DFT results

Calculations on a nanosheet of hafnium tungstate (space group #164) (1L) with HISS yield an IP of 10.90 eV.

Calculations on barium indate(001) (space group #12) (5.9 Å thick film) with SCAN+rVV10 yield an IP of 5.18 eV.